Computed values

crystal  symmetry  system  method  remark  result
the gas-phase ligand exchange SiH2I2 + SiH(CH3)3 → SiH3I + SiI(CH3)3  -  -  transition-state theory with Eckart tunneling on r²SCAN-D4//ωB97X-D3(BJ)  not checked against measurements; part of the path wasn't followed, so the barrier may be higher  log10(k_∞/cm³ molecule⁻¹ s⁻¹) at 100 °C -32.7; log10(k_∞/cm³ molecule⁻¹ s⁻¹) at 200 °C -28.8; log10(k_∞/cm³ molecule⁻¹ s⁻¹) at 300 °C -26.3; log10(k_∞/cm³ molecule⁻¹ s⁻¹) at 400 °C -24.5
In solute at the Σ13 (510)/[001] symmetrical tilt grain boundary of fcc Cu  -  1 solute atom per 0.98 nm²  GGA-PBEsol  only its sign in r2SCAN was checked against measurements  solute-induced change in the work of separation per solute atom in the Rice-Wang model, solute staying where cleavage leaves it (negative = embrittling) -0.01 eV
ordered Mg0.5Zn0.5Se  P-4m2  P-on-Mg substitution, ordered phase of the alloy  HSE  -  highest stable charge q 3 e; minimum stable charge q_min -1 e
1L-ZrS2 on polar 1L-In2Te3 (α-In2Se3 type)  -  2×2 on √3×√3R30° supercell, mismatch taken by the polar layer, difference toward-ZrS2 minus away-from-ZrS2 dipole  r²SCAN+rVV10  not checked against measurements; rough, as the gap is nearly or fully closed  energy change per unit area -0.10 meV/Å²; change in electrostatic potential difference (top vacuum minus bottom vacuum) 1.519 V; change in valence band offset (ZrS2 VBM minus polar-layer VBM) -0.508 eV; Δ[E_CBM(ZrS2) − E_CBM(polar layer)] -0.528 eV; change in the average electrostatic potential at the ZrS2 atoms relative to that at the polar-layer atoms 0.519 V
a-InGaO (In:Ga = 1:2)  -  O atom (neighbours Ga at 1.85 Å (which has 4 O), Ga at 1.90 Å (5 O), In at 2.11 Å (5 O); 2.6 Å from the defect) at an O vacancy (charge +2; the missing O was bonded to 3 Ga; nearest metals Ga at 1.8 Å, Ga at 2.1 Å, Ga at 2.8 Å, In at 3.1 Å and Ga at 3.5 Å)  r²SCAN with a full core hole  such values missed their lab check; a learned potential made the glass  O K-edge absorption onset shift relative to the same atom without the defect 0.34 eV; O K-edge XAS centroid shift vs. the same atom in the defect-free structure 0.32 eV
gas-phase reaction MoOCl4 + Si(CH3)(OSiH3)3 → Mo(OSi(OSiH3)3)(CH3)Cl4  -  second reactant: a molecular model of a methyl; surface modeled: a low-k organosilicate  transition-state theory with Eckart tunneling on PBE0-D3(BJ)//ωB97X-D3(BJ) (ωB97X-V for some structures)  not checked against measurements; a lower saddle may exist  log10(k_∞/cm³ molecule⁻¹ s⁻¹) at 100 °C -45.2; log10(k_∞/cm³ molecule⁻¹ s⁻¹) at 200 °C -39.1; log10(k_∞/cm³ molecule⁻¹ s⁻¹) at 300 °C -35.1; log10(k_∞/cm³ molecule⁻¹ s⁻¹) at 400 °C -32.2
pristine Ag(111)  -  ordered monolayer of the carboxylic acid C13H10O2 (R-COOH → RCOO* + ½ H2, R = biphenyl-4-yl)  rev-vdW-DF2  not checked against measurements; a small difference, which magnifies errors  incremental reaction energy per added molecule (3.47 → 3.97 nm⁻², negative if exothermic) -1.3 eV; incremental reaction energy per added molecule (3.97 → 4.63 nm⁻², negative if exothermic) -1.8 eV
the aqueous cleavage of the Al-N bond of Al(OH)2(H2O)-NHAl(OH)2(H2O) (a cluster model of AlN) by HCl  -  3 further explicit waters, etchant at 1 mol/L, its parts already together, direct path with no adduct  B3LYP-D4/C-PCM  this method missed its lab check; the metal has fewer neighbors than in many solids, so may react far more easily than its film; the metal may hold too few waters; ωB97M-V's barriers on metals are below measured ones; forms with a further bridge, which can be much lower, were left out  ΔG(lower → upper point) at T = 25 °C using the barrier-determining pair from ωB97M-V 58.0 kJ mol⁻¹
BH2* on hfac-precovered Ir(211) (1.6 hfac/nm²)  -  1.82 nm² cell, hfac: hexafluoroacetylacetonate  rev-vdW-DF2  an adsorbed state may be short-lived  sum of net atomic Bader charges over the adsorbate 0.20 e; work function change upon adsorption, ΔΦ -0.04 eV; maximum harmonic vibrational wavenumber of the adsorbate 1769 cm-1
aqueous [Rh(NH3)6]³⁺  -  octahedral, singlet  ωB97M-V/SMD//B3LYP-D4 with no outer waters  -  ε_HOMO -11.153 eV; lowest unoccupied MO energy (orbital may be spatially diffuse) 0.495 eV; implicit-solvent free energy of solvation -1803.1 kJ mol⁻¹; electric dipole moment with respect to the center of mass 0.01 D
Ga vacancy near the Al2SiO5/GaN(0001) interface  -  GaN (0001) Ga-face against Al2SiO5, interface 1, 3.5 Å into GaN, site bonded to 4 N  r²SCAN  one site in one model; a metastable level in HSE06; the defect moves or rebonds away from this site; includes a wider rearrangement of the stack; not converged with the cell's size; the same calculation in HSE06 missed its lab check  ε(+2/+1) − E_VBM, GaN 1.71 eV; ε(+2/-1) − E_VBM, GaN 1.34 eV
H3PO4-mediated Zr–O bond scission in the ZrO2 model cluster Zr(OH)3-OZr(OH)3 in water  -  3 additional explicit water molecules, 1 M etchant, pathway in which the metal first binds the incoming group  ωB97M-V/C-PCM//B3LYP-D4  this method missed its lab check; includes the metal's uptake of water; the metal may hold too few waters; forms with a further bridge, which can be much lower, were left out  ΔG of TS2 vs. separated reactants (H transfer, 25 °C) -138.7 kJ mol⁻¹; second-intermediate free energy referenced to the free reactants (bond not yet broken, entering group other than water bonded to the metal, 25 °C) -155.7 kJ mol⁻¹; free energy at 25 °C of the third activated complex (cleavage of the Zr-O bond) with the separated reactants taken as zero -115.3 kJ mol⁻¹
a-InGaO (In:Ga = 3:1)  -  In atom (bonded to 5 O; 3.77 Å from the defect) at interstitial H (charge +1; as a hydroxyl; nearest metals In at 2.4 Å, In at 2.6 Å, Ga at 2.8 Å, In at 2.8 Å and In at 3.0 Å)  HSE06 on r²SCAN geometries  such values missed their lab check, which had only other elements; a learned potential made the glass; includes a lasting rearrangement of the glass  ¹¹⁵In quadrupole coupling C_Q (eQV_zz/h) 232 MHz
hydrogen interstitial defect in a-In-Sc-O, In/Sc = 5/1  -  averaged over sites  HISS  a learned potential made the glass; not checked against measurements; only 4 of 12 sites gave a value; in r2SCAN it would probably ionise first at most sites  E_a,min of the single hop from H on metal to hydroxyl, q = -1 1.15 eV
FeAl  Pm-3m  (111) surface, 16.4 Å slab, with a stepped cut in a cell of 4.02 × 6.96 Å, for the Al atom 0.23 Å below the outermost atom  r²SCAN  a lower, probably false magnetic state was set aside  Bader charge 1.17 e; d_min(Al-Fe) 2.447 Å
Co_6 on Si(111):CH3, one CH3 per outermost Si atom  -  lowest total energy among the structures sampled, no cluster-surface reaction  HSE06+D3(BJ)//r²SCAN+rVV10  the same calculation in r2SCAN+rVV10 missed its lab check; may include a change of the surface itself; an atom lies within the surface; the lowest form lies wholly beneath the top layer; another search's cluster is lower in this method; a larger cell may hold a lower, longer shape; the program warned about an electronic state  E_b = [n E_adatom/slab − E_cluster/slab − (n − 1) E_slab]/n 0.42 eV; cluster binding energy per atom with respect to atoms in vacuum (> 0 if bound) 2.70 eV; energy cost of dividing into two surface-bound clusters with 4 and 2 atoms 1.37 eV
N2 on CH2CHCH2/Rh(111) at a precoverage of 3.0 CH2CHCH2/nm²  -  in-plane cell area 1.01 nm²  r²SCAN+rVV10//rev-vdW-DF2  the same calculation in rev-vdW-DF2 missed its lab check on clean surfaces; the slab's lower magnetic state isn't used  energy of adsorption (negative = exothermic) -0.73 eV; coverage-induced change in adsorption energy from the clean surface (positive if weaker) 0.03 eV
non-crystalline In–Ga–Zn oxide with [In]:[Ga]:[Zn] = 3:1:1  -  In atom (with a share of the trapped electrons; neighbours O at 2.15, 2.17, 2.20, 2.21 and 2.39 Å; nearest metal In at 2.87 Å; 6.51 Å from the defect) at interstitial H (charge -1; as a hydroxyl; nearest metals Ga at 2.4 Å, Ga at 2.4 Å, In at 3.0 Å, In at 3.0 Å and Zn at 3.3 Å)  r²SCAN  a learned potential made the glass; metals trap two of the electrons, and in HSE06 such forms are almost never as stable as charge +1; includes a lasting rearrangement of the glass  change in atomic-sphere s occupancy Δn_s (same atom, with the defect minus without) 0.05
amorphous In-Zn oxide (In:Zn = 1:3)  -  O atom (bonded to 4 Zn; 3.38 Å from the defect) at an O vacancy with one H 3.4 Å away (charge -1; as H on metal; the missing O was bonded to 4 Zn; the metals nearest to the vacant site are In at 1.8 Å, Zn at 1.9 Å, Zn at 1.9 Å, Zn at 2.7 Å and Zn at 3.1 Å)  r²SCAN  not checked against measurements; a learned potential made the glass; it may ionize in a larger cell; metals trap two of the electrons, and in HSE06 such forms are almost never as stable as charge +1; without the cell's charged background, about 0.2 eV higher per unit of positive charge; with the core hole its sign may differ  initial-state O 1s binding energy relative to the average for oxygen in the defect-free film -0.21 eV; initial-state O 1s core-level shift (CLS) from the same atom's binding energy in the pristine structure -0.45 eV
zinc blende AlN co-doped with 8.33% Li and 16.7% Si on the cation sites  -  zero pressure, one Al36Si8Li4N48 SQS  r²SCAN+rVV10  -  effective coordination of N atoms 3.7; mean bond distance of N to its bonded neighbours 1.859 Å
diamond (Fd-3m) with As on 3.12% of the C sites (5.5×10²¹ cm⁻³)  -  periodic array of neutral dopants, at the undoped r2SCAN lattice, no spin-orbit coupling  HSE06 on r²SCAN geometries  not checked against measurements  free-electron count per dopant 1; calculated E_g (undoped host) 5.296 eV
freestanding corundum-type Al2O3 (α phase, R-3c) nanosheet with (0001) faces and a thickness of 7 cation layers  -  hkl referred to a 4.8×4.8×13.0 Å cell, p(2×2) surface cell, clean surfaces, 2 Mg substituting Al and 1 O vacancy per 78 Å², dopants in cation layer 2  one-shot HSE06 on r²SCAN+rVV10 orbitals and geometries  not checked against measurements; the k-mesh can miss a band edge  ionization energy (IE) on the side nearer the dopant atoms 7.37 eV; IP (far surface) 7.48 eV; E_vac − E_CBM at the surface near the dopants 1.88 eV; χ (surface far from the dopants) 1.99 eV; calculated electronic band gap (counting any surface states) 5.5 eV
Ge(100)-2×1 with the dangling bond of every dimer atom saturated by one H  -  etch step (*Ge)2(*GeH)Ge• + F2(g) → (*Ge)2(*GeH)GeF + F(g) (the dangling bond taking F from F2), simulation cell of 1.28 nm²  HSE06-D3(BJ)//r²SCAN+rVV10  its k-points omit Γ, so the gap may be too wide  calculated energy gap E_g of the thin slab with its surface states prior to the reaction 1.09 eV; highest occupied level of the slab relative to the vacuum level before reaction -5.11 eV; energy of the lowest unoccupied state of the initial slab, referenced to vacuum -4.02 eV
Mg atom occupying an Pd site in amorphous Pd80Si20  -  averaged over sites  PBEsol on r²SCAN geometries  not checked against measurements; a learned potential made the glass; only 1 site gave a value; sites were chosen for an easy hop of the host's atom  ΔE‡ for the hop into a neighboring Pd vacancy 0.24 eV